HSE06 on r2SCAN geometries run on a-InGaZnO4 obtained at a quenching rate of 3 K ps⁻¹, O atom (bonded to 2 In, 1 Ga and 1 Zn; 3.96 Å from the defect) at an O vacancy holding one H (charge +1; as H on metal; the missing O was bonded to 3 In and 1 Zn; nearest metals Zn at 2.0 Å, In at 2.0 Å, In at 2.7 Å, In at 3.1 Å and Ga at 3.3 Å) (remark: such values missed their lab check; a learned potential made the glass) finished: ¹⁷O quadrupolar coupling constant C_Q = 4.79 MHz